CsAgMnSe2 (space group I-4m2); r²SCAN+rVV10; formation energy: -0.94 eV/atom
CoAu5Zn6 (space group C2/m); DFT-r2SCAN; formation energy: -0.17 eV/atom